First-principles data

With r²SCAN, we obtain for tetragonal ordered Hf0.8Zr0.2Co (#123) a nearest neighbours (Hf–Co) of 2.73 Å and a nearest neighbours (Zr–Co) of 2.78 Å. With r²SCAN, we obtain for cubic Y2RuZn (#225) a states at the Fermi level per eV per atom of its element (Y 4d) of 0.59, a states at the Fermi level per eV per atom of its element (Ru 4d) of 0.60 and a states at the Fermi level per eV per atom of its element (Zn 3d) of 0.013. With r²SCAN, we obtain for tetragonal Ni3AuAl2 (#123) a unscreened plasma energy of free electrons of 5.81 eV, a least unscreened plasma energy over polarisations of 5.35 eV, a lowest plasmon of 15.14 eV, a plasmonic quality −ε1/ε2 at 633 nm of 0.47, a sunlight absorbed by an opaque piece of 36 % and a daylight through a 10 nm film of 33 %. Calculations on monoclinic Ag2Zn2Al (#15) with r²SCAN yield an elastic constant (C11) of 180 GPa, an elastic constant (C12) of 76.0 GPa, an elastic constant (C13) of 76.5 GPa, an elastic constant (C22) of 158 GPa, an elastic constant (C23) of 71.7 GPa and an elastic constant (C33) of 157 GPa. Calculations on orthorhombic MnCo2 (#63) with r²SCAN yield an electrons per atom (filled shells, Mn 3d) of 5.8, a band centre from the Fermi level (filled shells, Mn 3d) of -2.15 eV, an electrons per atom (filled shells, Co 3d) of 7.7 and a band centre from the Fermi level (filled shells, Co 3d) of -2.72 eV. Calculations on Ba2PdAuIn4 (Amm2) with r²SCAN yield an absorption of a small sphere in water (400 to 700 nm) of 19 μm²/μm³ and an absorption of a small sphere in water (700 to 1350 nm) of 6.8 μm²/μm³. With r2SCAN+rVV10, we obtain for monoclinic Y6Si2TeSe3 (#12) a states at Fermi level with spin-orbit coupling of 0.29 per eV per atom. With r²SCAN, we obtain for orthorhombic Zr4BN2 (#63) a states at the Fermi level of 0.31 per eV per atom. With r²SCAN, we obtain for triclinic Pt6AuB3 (#1) an interband ε2 (3 eV) of 14 and an interband ε2 (5 eV) of 9.2. Calculations on Y4N2S3 (C2/c) with r²SCAN yield an electron density of states mass of 3.4 m_e, an effective density of conduction states at 300 K of 1.6e+20 per cm³, a distance to the next conduction band of 0.25 eV, a hole mass of 1.7 m_e, a hole density of states mass of 2.9 m_e and an effective density of valence states at 300 K of 1.2e+20 per cm³. With r2SCAN+rVV10, we obtain for triclinic BiSe2 (#1) a theoretical band gap of 1.07 eV. With HSE, we obtain for skutterudite Co2Ge3Se3 a theoretical least direct gap of 1.28 eV and a theoretical band gap with spin-orbit coupling of 1.14 eV. With r2SCAN with spin–orbit coupling, we obtain for monoclinic BaYBS4 (#11) a valence spin splitting of 0.00 meV, a valence spin splitting coefficient α of 0.00 eV Å, a conduction spin splitting of 0.00 meV and a conduction spin splitting coefficient α of 0.00 eV Å. With r2SCAN+rVV10, we obtain for Cs2HgCdCl6 (Fm-3m) an electrons per atom (filled shells, Cs 5p) of 6.0, a band centre from the valence band top (filled shells, Cs 5p) of -6.35 eV, an electrons per atom (filled shells, Hg 5d) of 10, a band centre from the valence band top (filled shells, Hg 5d) of -5.50 eV, an electrons per atom (filled shells, Cd 4d) of 10 and a band centre from the valence band top (filled shells, Cd 4d) of -7.16 eV. Calculations on orthorhombic Ca2Au3 (#71) with r²SCAN yield an energy of formation of -0.80 eV per atom. With r²SCAN, we obtain for tetragonal Sc2IrSn (#123) an interband ε2 (0.5 eV) of 15, an interband ε2 (0.75 eV) of 24, an interband ε2 (1 eV) of 27, an interband ε2 (1.25 eV) of 34, an interband ε2 (1.5 eV) of 32 and an interband ε2 (2 eV) of 21.